GGA-PBEsol run on MgGa₂Se₂Te₂ (C2), +2% biaxial strain in the (100) plane finished: static relative permittivity = 11.0
optPBE-vdW run on NbW₂C₂N (Amm2) finished: near-Fermi-level density of states (DOS, window half-width ≈ 0.2 eV) = 0.137 states/eV per atom